First-principles data

Calculations on cubic lithium copper antimonide Li₂CuSb [F-43m] with r2SCAN meta-GGA yield a volume of 15.6 Å³/atom. Calculations on monoclinic aluminum tantalum niobium oxide Al₂TaNbO₈ [P2] with DFT (PBEsol) yield a volume of 10.0 Å³/atom. With revPBE+D3(BJ), we obtain for rhombohedral Cu₆Hg₃As₄S₁₂ [R3] (under uniaxial strain of +1.5% in the [0001] direction, other dimensions fixed) a uniaxial stress, positive in tension of 1.442 GPa. Calculations on tetragonal barium zirconium lead oxide Ba₂ZrPbO₆ [P4/mmm] with DFT (PBE) yield a lowest optical phonon at the zone centre (negative if imaginary) of -67.06 cm⁻¹. With r2SCAN meta-GGA, we obtain for tetragonal hafnium tantalum niobium nitride HfTa₂Nb₂N₅ [I4mm] a density of states within about 0.2 eV of the Fermi level of 0.334 states/eV per atom. With GFN1-xTB (tight binding), we obtain for 3C-GaP (under uniaxial strain of +2% in the [110] direction, other dimensions fixed) an energy relative to the unstrained cell of 3.483 meV/atom and a uniaxial stress, positive in tension of 2.417 GPa. Calculations on trigonal indium gallium gold antimonide In₂Ga₃AuSb₆ [P3m1] with PET-MAD-S 1.6 (machine-learned potential) yield an energy of formation of -0.14 eV/atom. With PET-MAD-S 1.6 (machine-learned potential), we obtain for Cd4Se3Te [R-3m] an energy of formation of -0.59 eV/atom. Calculations on rhombohedral hafnium zirconium nitride HfZr₄N₅ [R-3m] (under uniaxial strain of +3% in the [0001] direction) with DFT (PBE) yield a density of states within about 0.2 eV of the Fermi level of 0.341 states/eV per atom and a uniaxial stress, positive in tension of 9.269 GPa. As measured, Cd (P63/mmc) has a bulk modulus of 46 GPa (hcp, isothermal). Calculations on hcp Cd with r2SCAN meta-GGA yield a bulk modulus of 50 GPa. With DFT (PBEsol), we obtain for orthorhombic La-Ni-Ga-Al compound La₂Ni₂Ga₃Al [Amm2] (biaxially strained by +1.5% in the (010) plane) a volume of 19.8 Å³/atom. Calculations on orthorhombic tantalum chromium carbide Ta₅CrC₆ [Cmmm] with DFT (PBE) yield a net moment of 0.16 μB/atom.